Sc2MgHfN in P4/mmm
functional: DFT (r2SCAN)
ΔHf: -0.84 eV atom⁻¹

AgNiScF6 in P-31c
functional: r2SCAN+U
energy above the ground-state hull: 53 meV/atom
crystal density: 4.24 g/cm^3